Formula  Space group  Case  Functional  Remark  Result
gas-phase dissociative ionization e⁻ + Te(SiMe3)Cl → Te(SiMe3) + Cl⁺ + 2 e⁻  -  -  r2SCAN-D4//ωB97X-D3(BJ)  not checked against measurements  thermodynamic energy threshold E_thr at 0 K 15.62 eV
H-terminated Si(001)-(2×1) under +3.0% in-plane strain  -  reaction Si3H8(g) + H* → SiH3* + Si2H6(g) (exchange with a surface group; the molecule's Si atom gives one of its own H atoms to the leaving group, and takes the surface's) at a surface Si atom, 2.51 nm² cell  transition-state theory on ωB97M-V//r2SCAN+rVV10  not checked against measurements  log10 of the rate in s⁻¹ per unoccupied site for gas-phase reactant at 1 Torr crossing the barrier at 400 °C -8.9; log10 of the rate in s⁻¹ per unoccupied site for gas-phase reactant at 1 Torr crossing the barrier at 600 °C -6.6; log10 of the rate in s⁻¹ per unoccupied site for gas-phase reactant at 1 Torr crossing the barrier at 800 °C -5.1; log10 of the rate in s⁻¹ per unoccupied site for gas-phase reactant at 1 Torr crossing the barrier at 1000 °C -4.0; log k (base 10, s⁻¹) referenced to the adsorbed state, T = 400 °C -1.5; log k (base 10, s⁻¹) referenced to the adsorbed state, T = 600 °C 1.8
amorphous InGaZnO4 of low density (4.75 g/cm³)  -  In atom (bonded to 5 O; 2.49 Å from the defect) at an O vacancy holding two H (charge +2; as one H on metal and a hydroxyl; the missing O was bonded to 2 In, 1 Ga and 1 Zn; nearest metals Ga at 1.9 Å, In at 2.2 Å, In at 2.6 Å, Zn at 2.6 Å and Zn at 3.5 Å)  HSE06 on r2SCAN geometries  such values missed their lab check, which had only other elements; a learned potential made the glass  indium-115 quadrupolar coupling C_Q 198 MHz
aqueous [VO2(C3H4O4)(H2O)3]⁺  -  distorted octahedral, singlet, ligand bound by 1 carboxyl O, protonated at carboxyl O ×2; ligand, in any protonation state: malonate  B3LYP-D4/C-PCM with no outer waters  -  highest vibrational wavenumber in the harmonic approximation 3829 1/cm
α-quartz SiO2  -  N-C pair (N_{O}–C_{Si}), charge 0, C1 symmetry, local vibrational mode: the 4th highest of 4, in a phonon gap  r2SCAN  its lab check passed, but had no case like this; may lie within the host's longitudinal optical band  ν_harm 887 1/cm
the gas-phase reaction COF2 → CF2 + O  -  -  a collision-limit estimate on CCSD(T)//PBE0-D3(BJ)  not checked against measurements  log10 of the upper limit to the high-pressure-limit rate constant (s⁻¹) at 200 °C -54.1; log10 of the upper limit to the high-pressure-limit rate constant (s⁻¹) at 300 °C -41.6; log10 of the upper limit to the high-pressure-limit rate constant (s⁻¹) at 400 °C -32.8
cyclo[CH2CH2CH2CH2CHCH]* + * → cyclo[CH2CH2CH2CHCHCH]* + H* over Ru(0001)  -  -  RPBE//rev-vdW-DF2  -  barrier height from the adsorbed reactant to the transition state 0.22 eV; E_a,app (from the gas-phase reactant) 0.31 eV
a free-standing (001) film of 4 cation layers cut from polar orthorhombic (Pca21) HfO2  -  polar axis c, with 2 × (O replaced by 2 F) on each face per 26 Å² cell, faces named by its polarization as cut  r2SCAN on r2SCAN+rVV10 geometries  not checked against measurements; the film left that phase as it relaxed, and what it became depends on the search; rough, as the bare film leaves this phase  ΔE per O → 2 F exchange vs. the bare slab (HF in, H2O out, negative if favorable) -2.654 eV
Si0.5Ge0.5(100)-(2×1), with one H on each dimer atom  -  reaction Si-H* + HfCl4 → Si-HfCl3* + HCl (ligand exchange on a hydrogen-ended surface), 1.22 nm² cell  transition-state theory on r2SCAN+rVV10  not checked against measurements; one random arrangement of the alloy; the products lie above the transition state  log k (base 10, s⁻¹) referenced to the adsorbed state, T = 300 °C -1.0; log k (base 10, s⁻¹) referenced to the adsorbed state, T = 400 °C 1.1
otherwise H-covered 4H-SiC(0001) with bilayer steps  -  reaction H(g) + F* → HF(g) (abstraction by a radical) at a surface C atom at a step's edge, a neighbouring C bears H, 2.62 nm² cell  RPBE//r2SCAN+rVV10  r2SCAN+rVV10 missed its lab check on barriers; a barrierless path may exist  energy barrier measured from the adsorbed state 0.47 eV; E_TS − E(separated reactants) 0.57 eV; reverse barrier from the adsorbed products 2.57 eV; maximum uphill energy along the full pathway through desorption, from any state to any later one 0.57 eV
Al3Cu2  P-3m1  -  RPBE//rev-vdW-DF2  not checked against measurements  Gibbs free energy of formation at 200 °C (harmonic approximation) -0.151 eV atom⁻¹; Gibbs free energy of formation at 300 °C (harmonic approximation) -0.150 eV atom⁻¹; Gibbs free energy of formation at 400 °C (harmonic approximation) -0.149 eV atom⁻¹
amorphous mixed oxide of indium, gallium and zinc in the atomic proportions 1:2:1  -  O atom (bonded to 2 In and 1 Ga; 3.08 Å from the defect) at interstitial H (charge -1; as H on metal; nearest metals Ga at 1.6 Å, Ga at 2.4 Å, Ga at 2.7 Å, Ga at 2.8 Å and Zn at 3.4 Å)  r2SCAN  not checked against measurements; a learned potential made the glass; usually not the lowest form at this charge; without the cell's charged background, about 0.2 eV higher per unit of positive charge; with the core hole its sign may differ  O 1s binding energy shift without final-state effects, relative to the O average in the defect-free film -0.48 eV; initial-state chemical shift of the O 1s XPS binding energy from the same atom's defect-free value -0.23 eV
Ge  -  Fe at an interstitial site, charge +1, 3 unpaired electrons, no free-carrier scattering, 1e20 defects/cm³  HSE06 (partly with r2SCAN force constants) + T-matrix and Boltzmann transport  the same calculation in r2SCAN missed its lab check on dopants that give free carriers; leaves out scattering by the defect's spin or reorientation; rough, as its electronic state depends on the k-points; rough, as an atom is too loosely held to be harmonic  κ_L reduction at room temperature 43 %; added lattice thermal resistivity Δ(1/κ_L) at room temperature 11 m K/kW
amorphous Ta2O5 with 4.7 OH per nm²  -  H2O adsorbed on a full inhibitor layer of butanethiol (bound by BuSH + OH* → C4H9S* + H2O; 3.1 per nm²), 1.27 nm² cell, gas at 10 Pa  transition-state theory on HSE06-D3(BJ)//r2SCAN+rVV10  r2SCAN+rVV10 missed its lab check on layers' densities and losses; one patch of a glass that a learned potential made; the slab has a lower form  log₁₀ of the equilibrium fractional surface coverage of the undissociated molecule at 250 °C, reactions excluded -5.2
non-crystalline In-Zn oxide of metal composition In:Zn = 2:1  -  In atom (bonded to 5 O at 2.06 to 2.28 Å), defect-free, quenched sample 1  LAK on r2SCAN geometries  such values missed their lab check, which had only other elements; a learned potential made the glass  indium-115 quadrupolar coupling C_Q -258 MHz
CH3CH2CHC adsorbate on the Co/Si-terminated CoSi(100) facet  -  -  rev-vdW-DF2  -  shortest C-Si distance (adsorbate C, surface Si) 1.81 angstrom; shortest C-Co distance (adsorbate C, surface Co) 1.95 angstrom; r_max(C–C), adsorbate-internal bonds 1.53 angstrom
AlHBr* → AlH* + Br* on Mo(110)  -  -  harmonic transition-state theory on optB88-vdW//rev-vdW-DF2  the same calculation in rev-vdW-DF2 missed its lab check on barriers; no saddle, as the path falls straight to the products  log10 of the reverse rate constant in s⁻¹ at 300 °C, per site at unit coverages 9.6
amorphous Al2O3 with 7.2 OH per nm²  -  surface O atom (bonded to Al, and to Si of the adsorbate; accepting an H bond from O; 0.4 Å below the adsorbate-free surface's top heavy atom) beside reacted SiMe3Cl (split into C3H9Si (on O) and Cl (with no bond to the surface)), coverage 0.90 per nm²  r2SCAN on r2SCAN+rVV10 geometries  one small patch, and a learned potential made the glass; the surface is metastable, as it has a lower form; other products may be lower  O Bader charge (ground state) -1.63 e; Q_Bader of O (final state, incl. core-hole charge) -0.92 e
reaction Ni(tmeda)Cl2* → Ni(CH3N(CH2)CH2CH2N(CH3)CH3)Cl2* + H* on Al/Ni-terminated NiAl(110) precovered with 6.1 Cl per nm²  -  1.64 nm² cell, tmeda: tetramethylethylenediamine  harmonic transition-state theory on RPBE//rev-vdW-DF2  the search may have missed a lower arrangement of the layer; the barrier may be too low, as DFT didn't follow the whole path; may be too fast, as any rise to the separated fragments isn't counted; may be bound too weakly, as this method favours another spin  log10 k_f(200 °C) in s⁻¹ -0.2; log10 k_f(300 °C) in s⁻¹ 2.2; log10 k_f(400 °C) in s⁻¹ 3.9
Si dangling bond (backed by one Ge, one O and one Si) near the interface of HfO2/SiO2 on Si0.5Ge0.5(001) strained to Si  -  0.4 Å into the Si0.5Ge0.5 from interface 4, the lower (001) face of Si0.5Ge0.5 against SiO2, total charge 0, reaction: Si• + H2 → Si-H + H  RPBE  one path at one site in one model; the released atom ends up bonded, not free; the same calculation in HSE06 missed its lab check  E_IS − E(DB⁰) − E(H2, gas) 0.08 eV; transition-state energy relative to the isolated neutral dangling bond and gas-phase H2 1.12 eV; reaction energy referenced to isolated reactants, with the products fully separated 1.10 eV
gas-phase dissociation IrCp(SMe2) → Ir(SMe2) + Cp  -  -  ωB97M-V//ωB97X-D3(BJ)  not checked against measurements; a ground state's spin is unsure  bond dissociation energy (BDE) at 0 K 3.41 eV
decomposition of chemisorbed or physisorbed CH3CC to surface-bound CH2CC and H on Ni/Si-terminated NiSi(111)  -  -  RPBE//rev-vdW-DF2  -  barrier height from the adsorbed reactant to the transition state 0.86 eV
[SiF3(OH)2]- (solvent: water)  -  trigonal bipyramidal, singlet  ωB97M-V/SMD//B3LYP-D4 with no outer waters  -  HOMO energy -11.315 eV; LUMO level (possibly a diffuse orbital) 0.819 eV; implicit-solvent free energy of solvation -257.2 kJ mol⁻¹; molecular dipole moment referenced to the center of mass 3.74 D
interstitial oxygen in amorphous indium gallium zinc oxide (In:Ga:Zn = 1:1:2)  -  at a site where it rests at charge 0 as a peroxide ion, with O bonded to Zn at 1.98 Å, In at 2.30 Å, In at 2.33 Å, and O bonded to Zn at 2.05 Å, Zn at 2.30 Å  HSE06  a learned potential made the glass; not checked against measurements, and a related check on crystals missed; a single hole may be bound too weakly; one site in one model  effective correlation energy U -0.49 eV